First-principles data

compound, space group, case, method, remark, result
ZrSi₂, Cmcm, "Co_{Si}, lowest-energy inequivalent site", PBEsol on r2SCAN geometries, -, magnetic moment of Co 0 μB
α-Ga2O3 (R-3c) with Hf on 1.56% of the Ga sites (6.5×10²⁰ cm⁻³), -, "periodic array of neutral dopants, at the undoped r2SCAN lattice, no spin-orbit coupling", r²SCAN, not checked against measurements, Fermi level above the conduction band edge (undoped host with as many electrons in jellium) 0.885 eV